DFT results

Na3BP2 (P2_1/c) | DFT (r2SCAN) | energy separation between the two highest valence bands 0.06 eV
ordered Sr0.5Ca0.5TiN2 (P4mm) | hybrid DFT (HSE06) | calculated smallest direct gap 1.94 eV | calculated band gap with SOC 1.92 eV
ScIr2Ga2 (P4/mbm) | DFT (r2SCAN) | unscreened free-carrier plasma energy ħω_p 5.08 eV | lowest unscreened intraband plasma energy over electric-field directions 4.91 eV | energy of the lowest-lying plasmon 19.49 eV | plasmonic quality factor −ε1/ε2 at 633 nm 0.18 | αs (opaque sample) 42 % | T_lum (film thickness 10 nm) 31 %
TlBiF6 (P-31c) | DFT (r2SCAN) | mh (∥ ab) 3.0 m_0 | mh* (∥ c) 1.2 m_0